First-principles data

* LiAgZr2N2S2 (space group No. 6): HSE calculated least direct gap 2.70 eV, calculated band gap with spin-orbit coupling 2.09 eV
* Mn2CoSi (space group No. 129), (112) slab: r²SCAN surface energy 1.76 J/m2
* Bi2Po2Te (space group No. 62): r²SCAN+rVV10 volume 36.8 Å³/atom
* Mn2Ni3Ge2 (space group P-4m2): r²SCAN calculated band gap 0.00 eV